Calculated properties

| formula | space group | case | theory | remark | result |
|---|---|---|---|---|---|
| Ge-Si bond oxidation in an aqueous medium with ClO⁻ as the oxidant (SiGe represented by a GeH(OH)$_2$-SiH$_3$ cluster) | - | with 3 extra water molecules treated explicitly, 1 mol L⁻¹ etchant, oxidation via a multistep mechanism | PBE0-D3(BJ)/SMD//B3LYP-D4 | this method missed its lab check | G(reactant complex) − G(separated reactants) at 25 °C 16.3 kJ/mol; ΔG of TS1 for Si-O bond formation at 25 °C with respect to the separate reactants 33.8 kJ/mol; ΔG(INT) vs. separated reactants (bond intact, 25 °C) 21.6 kJ/mol; Gibbs energy of the second transition state relative to the separated reactants (Ge-O forms, Ge-Si breaks and O-Cl breaks, 25 °C) 38.5 kJ/mol; product-complex free energy at 25 °C, referenced to the free reactants -406.2 kJ/mol |
| monoclinic zirconia | - | defect pair of a niobium dopant on a zirconium site and a native oxygen interstitial, lowest-energy configuration for each charge state | DD-r2SCAN | the supercell may bias an open shell's anisotropy; not checked against measurements | dΔE_f/dε for (001) in-plane biaxial strain (positive in tension), q = -2, ε$_F$ = 0 at the VBM 58 meV/%; strain sensitivity of the charged-state formation energy at the VBM, q = -2, uniaxial tensile stress along [100], signed per unit tensile strain 1 meV/% |
| iodine transfer from SiBrI* to the Sc/Si-terminated ScSi(010) surface (c < a < b axis convention) to give SiBr* and I* | - | - | harmonic transition-state theory on optB88-vdW//rev-vdW-DF2 | the same calculation in rev-vdW-DF2 missed its lab check on barriers; no saddle was found on the path; further bonds break past the saddle | lg(k$_{fwd}$/s⁻¹) at 200 °C 11.5; lg(k$_{fwd}$/s⁻¹) at 300 °C 11.8; lg(k$_{fwd}$/s⁻¹) at 400 °C 12.1 |
| the reaction N2H4* + F* → NH2NH* + HF* on Rh(111) precovered with 9.9 F per nm² | - | 1.01 nm² cell | optB88-vdW//rev-vdW-DF2 | the same calculation in rev-vdW-DF2 missed its lab check on clean surfaces' barriers | barrier height from the separately adsorbed reactants 0.64 eV |
| a-Ga-Zn-O (cation ratio Ga:Zn = 1:1) | - | O atom (neighbours Ga at 1.90 Å (which has 4 O), Zn at 2.01 Å (4 O), Zn at 2.06 Å (4 O), Zn at 2.12 Å (4 O)), defect-free, melt-quenched sample 8, broadened by 1 eV, energy scale aligned to the experimental peak of ZnO | r2SCAN with half a core hole | such values missed their lab check; a learned potential made the glass | leading-edge position of the O K-edge XAS at σ$_{abs}$ = 0.25 Mb 532.69 eV; intensity-weighted mean energy of the O K-edge absorption (528–548 eV) 538.80 eV; photon energy of the 1st of 2 absorption maxima at the oxygen K edge 535.1 eV; O K-edge NEXAFS peak energy (2nd peak out of 2) 538.0 eV |
| borophosphosilicate glass with three B and two P to 14 Si (modelled as Si28B6P4O75) | - | reaction B-O + HBr → B-Br + H-O of one molecule with one B-O bond, at one 1.35 Å bond picked for a low product, with the attacked B bonded to 3 O, and the leaving O to 1 B and 1 Si at an angle of 134° to the bond | r2SCAN+rVV10 | the glass is a bond-switching model; the attacked bond doesn't fully break | computed E$_{LUMO}$ − E$_{HOMO}$ at Γ for the TS cell 4.55 eV; computed Γ-point band gap of the product supercell 5.14 eV |
| a regular Si-O bond near the interface of HfO2 on Si(001) | - | 0.4 Å into the Si from interface 1, the upper (001) face of Si against HfO2, total charge 0, reaction: Si-O + H2O → Si-OH + H-O | RPBE + transition-state theory with a kT/h prefactor | one path at one site in one model; the bonds that change differ from those named; not checked against measurements | log₁₀ of the forward reaction rate (s⁻¹) including zero-point energy at 125 °C -3.7; log₁₀ of the forward reaction rate (s⁻¹) including zero-point energy at 400 °C 3.3; log10 of the ZPE-corrected reverse rate constant in s⁻¹ at 125 °C 3.1; log10 of the ZPE-corrected reverse rate constant in s⁻¹ at 400 °C 7.4 |
| otherwise Cl-terminated Ge(001)-(2×1) | - | reaction Br* + H* → HBr(g) (recombinative desorption) at the two atoms of one dimer (Ge-Br and Sn-H), slab model with a 2.56 nm² lateral cell | transition-state theory on r2SCAN+rVV10 | this method missed its lab check on barriers; the products lie above the transition state | log10[k(300 °C)/s⁻¹] 2.1; log10[k(400 °C)/s⁻¹] 3.7; log10[k(500 °C)/s⁻¹] 4.9 |
| 4H-silicon carbide | #186 | defect pair of a sulfur dopant on a carbon site and a native carbon interstitial, C(h) site, total magnetization 0 μ_B (q = +2) and 1 μ_B (q = +1) | hybrid DFT (HSE06) | it has rearranged away from the named sites; the pair isn't bound at some charges; such energies were too low in their lab check | vertical emission energy for radiative electron capture at charge state +2 1.30 eV; vertical photoionisation energy for electron release from charge state +1 2.84 eV; vertical emission energy for radiative hole capture at charge state +1 0.30 eV; vertical excitation energy from the VBM to the defect level, initial charge state +2 1.84 eV |
| V_O with added F near the a-Al$_2$O$_3$/a-SiO$_2$ interface | - | 0.5 Å into the a-SiO$_2$ from interface 1 | HISS | one site in one model; not checked against measurements | E$_{bind}$ of F (isolated-atom reference, positive = stable against loss of the atom), same charge 0 with and without the atom 3.81 eV |
| hafnon (hafnium silicate) | - | manganese dopant on a hafnium site, charge +2, spin 5/2, about Cs symmetry, nucleus: Mn with 6 O at 1.85 to 2.07 Å, part of the defect and with the most spin | hybrid DFT (HSE06) | - | N↑ − N↓ in the atom's Voronoi cell 3.032 electrons; l = 0 projected spin population in the atom's PAW sphere 0.015 electrons; spin-up minus spin-down p occupation in the atom's PAW sphere 0.025 electrons; integrated d spin density inside the atomic PAW sphere 2.990 electrons |
| a-In-Ga-O (cation ratio In:Ga = 1:5) | - | O atom (bonded to 1 In and 2 Ga; 3.20 Å from the defect) at interstitial H (charge +1; as a hydroxyl; nearest metals Ga at 2.4 Å, Ga at 2.5 Å, Ga at 2.6 Å, In at 2.8 Å and Ga at 2.8 Å) | DFT (r2SCAN) | such values missed their lab check; a learned potential made the glass | ¹⁷O QCC (C_Q) 5.15 MHz; quadrupole asymmetry parameter η 0.41 |
| H interstitial near the a-SiO$_2$/β-Ga$_2$O$_3$($\bar{2}$01) interface | - | site in a-SiO$_2$ at 5.9 Å from interface no. 2, bound to 1 O in the +1 state and to 1 Si in the -1 state | hybrid DFT (HSE06) | one site in one model; a metastable level; includes a wider rearrangement of the stack; not converged with the cell's size; this method missed its lab check | (0/-1) CTL referenced to the VBM of β-Ga$_2$O$_3$ 1.73 eV; transition level below conduction band of β-Ga2O3 (0/-1) 2.46 eV; thermodynamic transition level ε(0/-1) relative to the valence band maximum of amorphous SiO$_2$ 2.27 eV; trap depth below the conduction band of amorphous SiO$_2$, 0/-1 transition 5.20 eV |
| elementary step Mo(CH$_2$CHCH$_2$)$_4$* + H* ⟶ Mo(CH$_2$CHCH$_2$)$_3$* + CH$_3$CHCH$_2$* on H-precovered Mo(110) at 11.4 H per nm² | - | slab area 1.75 × 10⁻¹⁴ cm² per cell | harmonic transition-state theory on optB88-vdW//rev-vdW-DF2 | the same calculation in rev-vdW-DF2 missed its lab check on clean surfaces' barriers; the barrier may be too high, as the path starts above the reactants' lowest state; an earlier saddle may be higher; may be too fast, as any rise to the separated fragments isn't counted | log10 of the site-normalized forward rate constant in s⁻¹ at unit coverages, 200 °C -9.8; log10 of the site-normalized forward rate constant in s⁻¹ at unit coverages, 300 °C -5.7; log10 of the site-normalized forward rate constant in s⁻¹ at unit coverages, 400 °C -2.8 |
| solid Nd(C2H12B2N)3(thf) (C2H12B2N has SMILES [BH3-][N+]([BH3-])(C)C) | - | molecular crystal, space group Pca21, 8 formula units per primitive cell, an ordered model of a disordered crystal | rev-vdW-DF2 | this method missed its lab check on differences between like compounds; this functional's sublimation energies depend on the pseudopotentials | sublimation energy at 0 K without ZPE 142.6 kJ/mol; sublimation enthalpy at 298 K from the static energy with a −2RT correction 137.7 kJ/mol; energy cost of breaking up the lattice into free molecules without geometry relaxation 149.5 kJ/mol; energy change upon gas-phase geometry optimization of a molecule extracted from the crystal -6.9 kJ/mol |
| Si(001)/SiO$_2$/ZrO$_2$ stack | - | interstitial H (charge -1; 2.7 Å into the amorphous SiO2 from the SiO2/ZrO2 interface nearest the channel's upper face; nearest its centre are H at 0.0 Å, Zr at 1.8 Å and O at 2.7 Å) in a stack | PBEsol on HSE06 geometries | atoms' shifts narrowly missed their lab check; one small model of the interface | initial-state Zr 3d binding energy shift due to the defect, for a single atom 1.8 Å from the defect centre -0.86 eV; initial-state O 1s core-level shift (CLS) in binding energy due to the defect for a single atom at 2.7 Å from its centre (lower in value of 2 inequivalent sites there) -0.61 eV; defect-induced O 1s BE shift without final-state effects (one atom 2.7 Å from the defect center, higher signed value of the 2 site types there) -0.30 eV; initial-state O 1s binding energy shift due to the defect, for a single atom 2.8 Å from the defect centre -0.29 eV; initial-state O 1s binding energy shift due to the defect, for a single atom 3.1 Å from the defect centre 0.10 eV; initial-state Si 2p binding energy shift due to the defect, for a single atom 3.4 Å from the defect centre -0.29 eV |
| wurtzite ZnO | P63mc | C on O's site, charge +4, C relaxed off the site, like an interstitial beside a vacancy, no free-carrier scattering, 1e20 defects/cm³ | HSE06 (partly with r2SCAN force constants) + T-matrix and Boltzmann transport | the same calculation in r2SCAN missed its lab check on dopants that give free carriers; from a small supercell, whose images affect the defect strongly; rough, as an atom is too loosely held to be harmonic; the force constants are rough | average phonon-defect scattering rate at 1.5 THz due to the mass difference only 0.0025 ns⁻¹; average phonon-defect scattering rate at 2 THz due to the mass difference only 0.0075 ns⁻¹; average phonon-defect scattering rate at 3 THz due to the mass difference only 0.056 ns⁻¹; average phonon-defect scattering rate at 4 THz due to the mass difference only 0.062 ns⁻¹ |
| the reactant complex of the gas-phase ligand exchange Mo(CH2CHCH2)4 + AlH3 → MoH(CH2CHCH2)3 + AlH2(CH2CHCH2) | - | singlet | ωB97X-D3(BJ) | - | Mo–C distance (bond broken in the reaction) 2.28 angstrom; MBO of the Mo–C bond that breaks in the reaction 1.77; Al–H distance (bond broken in the reaction) 1.59 angstrom; MBO of the Al–H bond that breaks in the reaction 0.95; d(Mo–H) for the bond formed by the reaction 4.62 angstrom; Mayer bond index of the Mo-H bond that the reaction creates 0.00 |
| MgZnSe2 | P-4m2 | interstitial Mo, an ordered alloy | r2SCAN+rVV10 with HSE06 band edges | a lower state may be missing | most positive stable charge 3 e; lowest stable charge state -1 e |
| niobium diboride (NbB$_2$) | #191 | hydrogen interstitial migration, without tunneling correction, fastest direction, parallel to the (001) plane | r2SCAN+rVV10 + harmonic transition-state theory on rescaled r2SCAN geometries and vibrations | not checked against measurements; the real crystal is probably full of vacancies, unlike this ideal one; most of the impurity would be trapped at vacancies, so a measured diffusivity would be lower | log₁₀ D (D in m²/s) at 100 °C -12.0; log₁₀ D (D in m²/s) at 400 °C -9.6; log₁₀ D (D in m²/s) at 800 °C -8.5; apparent activation energy of the diffusion coefficient at 400 °C 0.40 eV; log10 of the diffusion pre-exponential factor D$_0$ (m²/s) at 400 °C -6.6 |
| amorphous 1:3:6 indium-gallium-zinc oxide | - | O atom (bonded to 1 In, 1 Ga and 1 Zn at 1.82 to 2.21 Å), sample 6, generated by quenching, no defect introduced | HSE06 on r2SCAN geometries | such values missed their lab check; a learned potential made the glass | ¹⁷O QCC (C_Q) 3.76 MHz |
| amorphous SiO2 with 4.1 OH per nm² | - | band of the skeletal bend at CH bonded to two C and Ru (mixed with the bend of CH bonded to two C and Ru; skeletal bend at Ru bonded to five C and two O; one mode per cell) at the reacting site before the step O-H* + O-Ru(EtCp)* → (O)2Ru* + EtCpH (earlier: Ru(EtCp)(dmpd) binds at O-H and loses dmpd as Hdmpd; dmpd = 2,4-dimethylpentadienyl), 1.5 nm² cell | rev-vdW-DF2 | such values missed their lab check in r2SCAN+rVV10; one small patch, and a learned potential made the glass | harmonic vibrational frequency 804 cm-1 |
| O on N's site with added H near the interface of Al2O3 on Al0.25Ga0.75N(0001) | - | 3.6 Å into the Al0.25Ga0.75N from interface 1, the Ga face, (0001), of Al0.25Ga0.75N against Al2O3 | HISS | one site in one model; the passivant doesn't stay bonded at the defect; not checked against measurements | E$_{bind}$ of H (isolated-atom reference, positive = stable against loss of the atom), same charge +1 with and without the atom -0.74 eV |
| reactant-complex minimum on the gas-phase potential energy surface for the silylation CuI + Si$_2$Cl$_6$ → Cu(SiCl$_3$) + SiCl$_3$I | - | in the singlet electronic state | ωB97M-V//ωB97X-D3(BJ) | not checked against measurements | enthalpy relative to the separated reactants at 298 K -67.5 kJ/mol |